Computed values

LDA predicts that $\mathrm{V_{N}}^{×}$ (next to 3 Ge and 1 Hf) in Ge$_{5}$HfN$_{8}$ [R$\bar{3}$m] (28-atom cell, from the pure elements) (remark: doubtful: it includes the strain energy of another functional's geometry) has an E$_{f}$ of 1.9 eV.